Calculated properties

HfCoIn5 (space group P4/mmm), neutral Hf antisite on the Co site, 28-atom cell, chemical potentials of the pure elements
functional: HSE06
remark: doubtful: it includes the strain energy of another functional's geometry
E_form: 1.18 eV

Ru2ZnAl3 (space group P4/mmm), Ag substituting for Zn, 1 in 4
functional: r²SCAN+SOC
energy of substitution: 0.30 eV

YHf2Zr3N6 (space group C2/m), (100) slab, d_slab = 6.9 Å
functional: HSE06
workfunction: 2.20 eV

ordered Hf0.5Ti0.5Ge2 (space group C2/m), Ta substitutional on Ti, 1 out of 6
functional: r²SCAN
DOS within ~0.4 eV of EF: 0.481 states/eV per atom

La3Fe2Sn7 (space group P2/m), Ba substitutional on La (next to 4 Fe and 10 Sn), 1 out of 6
functional: WC
DOS within ~0.4 eV of EF: 0.735 states/eV per atom
electron spin polarization in an energy window around EF: -27.42 %
total spin magnetic moment of the cell: 6.239 Bohr magnetons
maximum spin magnetic moment on a single atom: 1.745 Bohr magnetons

Y3Sc2In2N7 (space group Imm2), neutral O interstitial, supercell size: 28 atoms
functional: HSE06
computed largest gap near EF: 2.262 eV
computed ε(lowest unoccupied) − ε(highest occupied): 2.262 eV

Ta4GaGeC2 (space group P-6m2), (11-20) surface, 7.9 Å film
functional: r²SCAN
workfunction: 4.09 eV

PdCuGa (space group I4mm), (100) slab, d_slab = 4.6 Å
functional: BEEF-vdW
remark: doubtful: it includes the strain energy of another functional's geometry
surface energy per unit area: 1.22 J m-2

Ga3AlAs3Sb (space group R3m), Se substitutional on As (site 2 of 3), 1 out of 12
functional: PET-OMAD-S (machine-learned potential)
energy of substitution: -0.19 eV

H3OBr, neutral H vacancy in a sheet, supercell size: 35 atoms
functional: HISS
remark: doubtful
electron affinity χ: 5.83 eV

rhombohedral BaBiO3 (space group R-3), Re substitutional on Bi (site 1 of 2), 1 out of 6
functional: HSE06
unit cell dimension a: 6.249 angstrom
cell length c: 14.81 angstrom
average distance from the impurity site to the 6 nearest atoms: 1.867 angstrom
relative change in volume per atom: 1.613 %

Zn2GaNO2 (space group Cmc2_1), Pb substitutional on Ga, 1 out of 6
functional: PBEsol
computed largest gap near EF: 0.480 eV
computed ε(lowest unoccupied) − ε(highest occupied): 0.000 eV

ordered ZnSe0.4Te0.6 (space group Imm2), (100) slab, d_slab = 4.2 Å
functional: HSE12+SOC
electron affinity χ: 2.73 eV

TiTa4W5 (space group P4/mmm)
functional: EAM (force field)
bulk modulus B: 233 GPa

Ba2InTe4 (space group P21/m)
functional: AM05
remark: doubtful: it includes the strain energy of another functional's geometry
formation enthalpy: -1.10 eV atom⁻¹

NiCu2Al (space group I-4m2), neutral Cu vacancy (site 1 of 2), supercell size: 32 atoms
functional: rMS-RPBEl
DOS within ~0.4 eV of EF: 0.405 states/eV per atom

Cd2HgZnS4 (space group P1), neutral F interstitial, 32-atom cell, chemical potentials of the pure elements
functional: SevenNet-0 (machine-learned potential)
E_form: -1.89 eV

SrSnO3 (space group Imma)
functional: LDA
computed largest gap near EF: 1.816 eV
computed ε(lowest unoccupied) − ε(highest occupied): 1.816 eV
lab value: SrSnO3 (perovskite, Pnma): optical gap = 4.06 eV

Ti2Nb2CN3 (space group P4mm), O substitutional on N (site 3 of 3), 1 out of 12
functional: r²SCAN
DOS within ~0.4 eV of EF: 0.446 states/eV per atom

IrCuZnGa, (100) film, thickness t ≈ 10 Å
functional: r²SCAN
workfunction: 4.53 eV

BeInAlSe4 (space group I-4), neutral Al antisite on the Be site, 56-atom cell, chemical potentials of the pure elements
functional: r²SCAN
remark: doubtful
E_form: 0.67 eV

LaAu3 (space group P6_3/mmc)
functional: r²SCAN
DOS within ~0.4 eV of EF: 0.358 states/eV per atom
Voigt–Reuss–Hill shear modulus: 25.44 GPa
Hill Young's modulus EH: 69.48 GPa
elastic constant C11: 100.4 GPa
elastic constant C12: 61.03 GPa
elastic constant C13: 87.11 GPa

low-temperature orthorhombic NaCN (space group Pmmn), (001) slab, d_slab = 14.6 Å
functional: HISS
computed Eg (direct): 6.958 eV

PtNi3 (space group R-3m), (10-10) slab, d_slab = 6.0 Å
functional: PBEsol
magnetization M: 0.63 Bohr magnetons per atom